Computed values

## non-crystalline In–Ga–Zn oxide with [In]:[Ga]:[Zn] = 10:1:1, In atom (with a share of the trapped electrons; neighbours O at 2.11, 2.15, 2.16 and 2.16 Å; nearest metal In at 3.05 Å; 1.97 Å from the defect) at an O vacancy (charge 0; the missing O was bonded to 4 In; nearest metals In at 2.0 Å, In at 2.0 Å, In at 2.5 Å, In at 3.0 Å and Zn at 3.4 Å)
LAK ΔSCF on r²SCAN geometries results
remark: not checked against measurements; a learned potential made the glass; it may ionize in a larger cell
indium 3d core-level binding energy minus its mean value in the film without defects: -0.60 eV

## InGaZnO₄ in a low-density amorphous state at 5.53 g/cm³, In atom (with a share of the trapped electrons; neighbours O at 2.10, 2.36, 2.55 and 2.60 Å; nearest metal In at 3.32 Å; 1.81 Å from the defect) at an O vacancy (charge 0; the missing O was bonded to 3 In; nearest metals In at 1.8 Å, In at 2.3 Å, In at 2.3 Å, Ga at 3.6 Å and Zn at 3.6 Å)
HSE06 ΔSCF on r²SCAN geometries results
remark: not checked against measurements; a learned potential made the glass
indium 3d core-level binding energy minus its mean value in the film without defects: -0.77 eV

## non-crystalline In–Ga–Zn oxide with [In]:[Ga]:[Zn] = 3:1:2, In atom (with a share of the trapped electrons; neighbours O at 2.15, 2.16, 2.22 and 2.31 Å; nearest metal In at 2.82 Å; 2.38 Å from the defect) at interstitial H (charge -1; as a hydroxyl; nearest metals Zn at 2.3 Å, In at 2.4 Å, In at 2.7 Å, In at 2.8 Å and In at 3.0 Å)
HSE06 ΔSCF on r²SCAN geometries results
remark: not checked against measurements; a learned potential made the glass; metals trap two of the electrons, and in HSE06 such forms are almost never as stable as charge +1; includes a lasting rearrangement of the glass; without the cell's charged background, about 0.2 eV higher per unit of positive charge
indium 3d core-level binding energy minus its mean value in the film without defects: -0.04 eV

## non-crystalline In₂O₃, In atom (neighbours O at 2.05, 2.13, 2.17 and 2.20 Å; H at 1.82 Å; nearest metal In at 3.24 Å; 1.82 Å from the defect) at interstitial H (charge -1; as H on metal; nearest metals In at 1.8 Å, In at 2.0 Å, In at 2.5 Å, In at 3.3 Å and In at 3.7 Å)
LAK ΔSCF on r²SCAN geometries results
remark: not checked against measurements; a learned potential made the glass; usually not the lowest form at this charge; without the cell's charged background, about 0.2 eV higher per unit of positive charge
indium 3d core-level binding energy minus its mean value in the film without defects: -0.12 eV

## amorphous In-Ga-Zn oxide (In:Ga:Zn = 2:1:1), In atom (with a share of the trapped electrons; neighbours O at 2.09, 2.31, 2.34, 2.48 and 2.59 Å; nearest metal In at 3.18 Å; 1.75 Å from the defect) at an O vacancy (charge 0; the missing O was bonded to 2 In and 1 Ga; nearest metals In at 1.6 Å, In at 1.8 Å, In at 2.7 Å, Ga at 2.8 Å and Ga at 3.4 Å)
HSE06 ΔSCF on r²SCAN geometries results
remark: not checked against measurements; a learned potential made the glass
indium 3d core-level binding energy minus its mean value in the film without defects: -0.07 eV

## amorphous In-Zn oxide (In:Zn = 1:1), In atom (with a share of the trapped electrons; neighbours O at 2.13, 2.18, 2.18 and 2.45 Å; nearest metal In at 2.80 Å; 5.24 Å from the defect) at interstitial H (charge -1; as a hydroxyl; nearest metals In at 2.6 Å, In at 2.6 Å, Zn at 2.7 Å, In at 2.7 Å and Zn at 2.7 Å)
r²SCAN ΔSCF results
remark: not checked against measurements; a learned potential made the glass; the structure isn't a minimum in HSE06; it may ionize in a larger cell; metals trap two of the electrons, and in HSE06 such forms are almost never as stable as charge +1; includes a lasting rearrangement of the glass; without the cell's charged background, about 0.2 eV higher per unit of positive charge
indium 3d core-level binding energy minus its mean value in the film without defects: -0.49 eV

## non-crystalline In–Ga–Zn oxide with [In]:[Ga]:[Zn] = 4:2:3, In atom (neighbours O at 2.08, 2.18, 2.27, 2.30, 2.50 and 2.60 Å; H at 1.84 Å; nearest metal Ga at 3.06 Å; 1.84 Å from the defect) at an O vacancy holding one H (charge -1; as H on metal; the missing O was bonded to 2 In and 1 Ga; nearest metals In at 1.9 Å, In at 2.1 Å, Ga at 2.9 Å, In at 3.1 Å and Ga at 3.2 Å)
LAK ΔSCF on r²SCAN geometries results
remark: not checked against measurements; a learned potential made the glass; it may ionize in a larger cell; metals trap two of the electrons, and in HSE06 such forms are almost never as stable as charge +1; includes a lasting rearrangement of the glass; without the cell's charged background, about 0.2 eV higher per unit of positive charge
indium 3d core-level binding energy minus its mean value in the film without defects: 0.30 eV

## non-crystalline In–Ga–Zn oxide with [In]:[Ga]:[Zn] = 2:1:2, In atom (neighbours O at 2.06, 2.17, 2.22 and 2.34 Å; H at 1.93 and 1.94 Å; nearest metal In at 2.88 Å; 1.93 Å from the defect) at an O vacancy holding two H (charge 0; as two H on metals; the missing O was bonded to 2 In and 2 Zn; nearest metals In at 2.2 Å, In at 2.2 Å, Zn at 2.6 Å, Zn at 3.1 Å and In at 3.7 Å)
r²SCAN ΔSCF results
remark: not checked against measurements; a learned potential made the glass
indium 3d core-level binding energy minus its mean value in the film without defects: -0.35 eV

## non-crystalline In–Ga–Zn oxide with [In]:[Ga]:[Zn] = 3:1:1, In atom (with a share of the trapped electrons; neighbours O at 2.15, 2.16, 2.20, 2.22 and 2.35 Å; nearest metal Ga at 2.96 Å; 1.93 Å from the defect) at an O vacancy (charge 0; the missing O was bonded to 2 In and 1 Ga; nearest metals Ga at 1.6 Å, In at 1.9 Å, In at 2.6 Å, In at 3.5 Å and In at 3.7 Å)
r²SCAN ΔSCF results
remark: not checked against measurements; a learned potential made the glass; it may ionize in a larger cell
indium 3d core-level binding energy minus its mean value in the film without defects: -0.63 eV

## non-crystalline In–Ga–Zn oxide with [In]:[Ga]:[Zn] = 4:1:1, In atom (neighbours O at 2.08, 2.11, 2.17, 2.21 and 2.25 Å; nearest metal Zn at 3.15 Å; 2.44 Å from the defect) at an O vacancy (charge +2; the missing O was bonded to 3 In and 1 Zn; nearest metals Zn at 2.1 Å, In at 2.4 Å, In at 2.7 Å, In at 2.8 Å and Ga at 3.2 Å)
r²SCAN ΔSCF results
remark: not checked against measurements; a learned potential made the glass; includes a lasting rearrangement of the glass; without the cell's charged background, about 0.2 eV higher per unit of positive charge
indium 3d core-level binding energy minus its mean value in the film without defects: 0.59 eV

## amorphous In-Ga-Zn oxide (In:Ga:Zn = 5:1:3), In atom (with a share of the trapped electrons; neighbours O at 2.07, 2.18, 2.29 and 2.46 Å; nearest metal In at 2.87 Å; 3.53 Å from the defect) at interstitial H (charge -1; as a hydroxyl; nearest metals Zn at 2.6 Å, In at 2.8 Å, In at 2.9 Å, In at 3.1 Å and In at 3.1 Å)
LAK ΔSCF on r²SCAN geometries results
remark: not checked against measurements; a learned potential made the glass; metals trap two of the electrons, and in HSE06 such forms are almost never as stable as charge +1; includes a lasting rearrangement of the glass; without the cell's charged background, about 0.2 eV higher per unit of positive charge
indium 3d core-level binding energy minus its mean value in the film without defects: -0.15 eV

## amorphous Al₂O₃ film on amorphous In₃GaZn₂O₈, In atom (bonded to 5 O at 2.10 to 2.25 Å; 0.7 Å into the amorphous In3GaZn2O8 from the interface) in a stack
HSE06 ΔSCF results
remark: atoms' shifts narrowly missed their lab check; one small model of the interface
In 3d BE shift (reference: mean peak position inside the amorphous In₃GaZn₂O₈ film): 0.66 eV

## amorphous In-Zn oxide (In:Zn = 2:1), In atom (neighbours O at 2.12, 2.18, 2.23, 2.28 and 2.30 Å; H at 1.91 Å; nearest metal In at 3.15 Å; 1.91 Å from the defect) at interstitial H (charge -1; as H on metal; nearest metals In at 1.9 Å, In at 1.9 Å, In at 3.0 Å, In at 3.1 Å and In at 3.4 Å)
LAK ΔSCF on r²SCAN geometries results
remark: not checked against measurements; a learned potential made the glass; the structure isn't a minimum in HSE06; usually not the lowest form at this charge; without the cell's charged background, about 0.2 eV higher per unit of positive charge
indium 3d core-level binding energy minus its mean value in the film without defects: -0.15 eV

## In-Ga-O in the amorphous phase (In:Ga at. ratio 1:2), In atom (with a share of the trapped electrons; neighbours O at 2.02, 2.08 and 2.51 Å; nearest metal In at 2.72 Å; 2.62 Å from the defect) at an O vacancy holding one H (charge -1; as H on metal; the missing O was bonded to 2 In and 2 Ga; nearest metals Ga at 1.9 Å, Ga at 2.4 Å, In at 2.5 Å, In at 2.6 Å and In at 2.7 Å)
r²SCAN ΔSCF results
remark: not checked against measurements; a learned potential made the glass; metals trap two of the electrons, and in HSE06 such forms are almost never as stable as charge +1; without the cell's charged background, about 0.2 eV higher per unit of positive charge
indium 3d core-level binding energy minus its mean value in the film without defects: -0.22 eV

## amorphous In-Zn oxide (In:Zn = 1:5), In atom (neighbours O at 2.07, 2.10, 2.12, 2.13 and 2.15 Å; nearest metal Zn at 3.04 Å), defect-free, quenched sample 2
HSE06 ΔSCF on r²SCAN geometries results
remark: not checked against measurements; a learned potential made the glass
indium 3d core-level binding energy minus its mean value in the film without defects: -0.14 eV

## non-crystalline In–Ga–Zn oxide with [In]:[Ga]:[Zn] = 2:2:1, In atom (with a share of the trapped electrons; neighbours O at 2.22, 2.23 and 2.26 Å; nearest metal Ga at 2.85 Å; 4.18 Å from the defect) at interstitial H (charge -1; as a hydroxyl; nearest metals Ga at 2.5 Å, In at 2.7 Å, Ga at 3.2 Å, In at 3.2 Å and Ga at 3.5 Å)
HSE06 ΔSCF on r²SCAN geometries results
remark: not checked against measurements; a learned potential made the glass; it may ionize in a larger cell; metals trap two of the electrons, and in HSE06 such forms are almost never as stable as charge +1; includes a lasting rearrangement of the glass; without the cell's charged background, about 0.2 eV higher per unit of positive charge
indium 3d core-level binding energy minus its mean value in the film without defects: -0.70 eV